First-principles data

formula & symmetry & case & experimental value & method & result \\
\hline
HfO2 & Pmn21 & temperature: 300, grain: 20 & HfO2 (monoclinic, P21/c): thermal conductivity 1.14 W/(m K) & DFT-r2SCAN & κ$_{L}$,c(300 K) from DFT (r2SCAN) + phonon BTE 14.46 W/m-K \\
Li$_{7}$MgCu$_{4}$Ge$_{3}$Si & R3m & - & - & r2SCAN+rVV10 & spectral width of the transparent region above the lowest plasmon frequency 0.25 eV; hyperbolic bandwidth 0.00 eV; CIE 1976 a,b chroma 42; lightness L* 46; a* 32; b* value -27 \\
TiIr2Be & Fm-3m & - & - & DFT-PBEsol & crystallographic density D$_{x}$ 14.32 g/cm^3; decomposition energy (negative if stable) -26 meV atom⁻¹; electronic density of states at the Fermi level N(E$_{F}$) 0.03 per eV per atom \\
K$_{16}$Na$_{2}$Ni$_{9}$O$_{18}$ & I4/mmm & temperature: 300 & - & Boltzmann equation in PET-OMat, on a structure that the potential relaxed and DFT didn't & avg. phonon linewidth/frequency (300 K, BTE, ML potential) 12.80 % \\